Computed values

Crystal  Symmetry  System  Functional  Remark  Result
Al2O3/In0.5Ga0.5As(110)  -  Al atom (bonded to 3 O at 1.70 to 1.86 Å and 1 As at 2.45 Å; 1.3 Å into the amorphous Al2O3 from the interface) in a stack  PBEsol ΔSCF on HSE06 geometries  atoms' shifts narrowly missed their lab check; one small model of the interface; the alloy is an ordered stand-in; the frozen core made Al's shifts 12% off in test molecules  Al 2p core-level shift with respect to the mean binding energy in the a-Al2O3 interior -1.37 eV; initial-state contribution to the Al 2p core-level shift relative to the mean line inside the amorphous Al2O3 -0.65 eV; core-hole screening contribution to the Al 2p shift with respect to the average line in the interior of the amorphous Al2O3 -0.72 eV
a-Al2O3/a-InGaZnO4 stack  -  Al atom (bonded to 3 O at 1.76 to 1.78 Å and 1 N at 1.82 Å; bonded to the added N; 0.5 Å into the amorphous Al2O3 from the interface) at an O vacancy with added NH (charge 0; 1.2 Å into the amorphous InGaZnO4 from the interface) in a stack  r2SCAN ΔSCF on HSE06 geometries  atoms' shifts narrowly missed their lab check; one small model of the interface; the frozen core made Al's shifts 12% off in test molecules  Al 2p chemical shift from the average binding energy in the bulk-like region of the amorphous Al2O3 in the absence of the defect -0.44 eV
α-aluminum(III) oxide  R-3c  zirconium substituting for aluminum, charge +1, atom: Al with 6 O at 1.81 to 2.01 Å, 2.9 Å from the defect  r2SCAN ΔSCF  such values missed their lab check, which had only other elements  E_B(Al 2p) − E_B(Al 2p, perfect crystal) 0.48 eV; initial-state contribution to the Al 2p core-level shift relative to the perfect crystal 0.51 eV; final-state term of the Al 2p CLS (referenced to the defect-free bulk) -0.03 eV
a-Al2O3/a-InGaZn4O7 stack  -  Al atom (bonded to 5 O at 1.83 to 1.94 Å; 3.7 Å from the defect's centre; 3.6 Å into the amorphous Al2O3 from the interface) at an O vacancy with added 2 H (charge +2; 0.1 Å into the amorphous Al2O3 from the interface) in a stack  PBEsol ΔSCF on HSE06 geometries  atoms' shifts narrowly missed their lab check; one small model of the interface; includes a wider rearrangement of the stack; atoms move off their sites; the frozen core made Al's shifts 12% off in test molecules  defect-induced shift in the Al 2p binding energy of the same atom 1.29 eV; Al 2p initial-state shift referenced to the same atom without the defect 1.19 eV; final-state (screening) contribution to the Al 2p binding energy shift relative to the same atom in the defect-free structure 0.10 eV
indium gallium zinc oxide (InGaZnO4)  P2/m  pair made of aluminum substituting for zinc and an indium-site vacancy, Ga and Zn ordered in rows, charge -2, on the In site with 6 O at 2.15 to 2.21 Å, atom: Al with 4 O at 1.75 to 1.83 Å, part of the defect  HSE06 ΔSCF on r2SCAN geometries  such values missed their lab check, which had only other elements  Al 2p core-level shift with respect to Al_Ga in the 0 charge state -0.37 eV
aluminium nitride (AlN)  -  carbon in an interstitial position, charge -2, atom: Al with 1 C at 1.80 Å and 3 N at 1.89 to 1.92 Å, 1.8 Å from the defect  HSE06 ΔSCF on r2SCAN geometries  such values missed their lab check, which had only other elements  E_B(Al 2p) − E_B(Al 2p, perfect crystal) -2.26 eV
Al2O3 on Al0.25Ga0.75N(0001)  -  Al atom (bonded to 3 O at 1.69 to 1.72 Å; 2.1 Å from the defect's centre; 4.6 Å into the amorphous Al2O3 from the interface at the Ga face (0001) of Al0.25Ga0.75N) at an O vacancy (charge +2; 4.8 Å into the amorphous Al2O3 from the interface at the Ga face (0001) of Al0.25Ga0.75N) in a stack  PBEsol ΔSCF on HSE06 geometries  atoms' shifts narrowly missed their lab check; one small model of the interface; the glass has partly ordered; includes a wider rearrangement of the stack; the frozen core made Al's shifts 12% off in test molecules  defect-induced shift in the Al 2p binding energy of the same atom 1.63 eV; Al 2p initial-state shift referenced to the same atom without the defect 1.71 eV; final-state (screening) contribution to the Al 2p binding energy shift relative to the same atom in the defect-free structure -0.08 eV
beta-trisilicon tetranitride  -  pair made of aluminum substituting for silicon and hydrogen in an interstitial position, charge 0, atom: Al with 4 N at 1.80 to 1.92 Å, part of the defect  PBEsol ΔSCF on r2SCAN geometries  such values missed their lab check, which had only other elements  Al 2p core-level shift with respect to Al_Si in the -1 charge state 0.90 eV